Calculated properties

According to DFT (PBEsol), triclinic Y2W2O9 in P-1, #2 has a calculated band gap of 3.01 eV.
At the DSH level, rhombohedral SrCd2As2O8 in R-3, #148 shows a calculated band gap of 5.22 eV.
According to HSE06 hybrid DFT, La6Al2O in Fm-3m has a calculated band gap of 0.00 eV.
At the HSE06 hybrid DFT level, tetragonal Pb3ZnSe4 in I-42m, #121 (in the unit cell of Hg3ZnSe4) shows a calculated band gap of 0.35 eV.
According to HSE06 hybrid DFT, YScO4 in Cm (at 9 GPa) has a calculated band gap of 5.49 eV.
At the HISS level, rhombohedral VSnO2 in R-3m, #166 shows a calculated band gap of 0.00 eV.
At the BLYP level, SrAg2Ga in R-3m (-0.8% uniaxial strain along [1-100]) shows a calculated band gap of 0.00 eV.
At the DFT (PBEsol) level, tetragonal Fr2RbH3 in I4/mmm, #139 ((100) biaxial strain, ε∥ = -3%, ε⊥ = 0) shows a calculated band gap of 1.79 eV.
According to DFT-LDA, rhombohedral strontium carbonate (SrCO3) in R3m, #160 (+1.5% [0001] uniaxial strain) has a calculated band gap of 4.31 eV.
According to r2SCAN meta-GGA, hexagonal Mg2CaBN3 in P63/mmc, #194 (remark: doubtful: the gap is so narrow that the bands may be crossed or inverted) has a calculated band gap of 0.10 eV.
According to PBEsol+DMFT, monoclinic PdS6F2 in C2/m, #12 has a calculated band gap of 0.88 eV.
At the HSE06+D3(BJ) level, triclinic Sb3P in P-1, #2 shows a calculated band gap of 0.00 eV.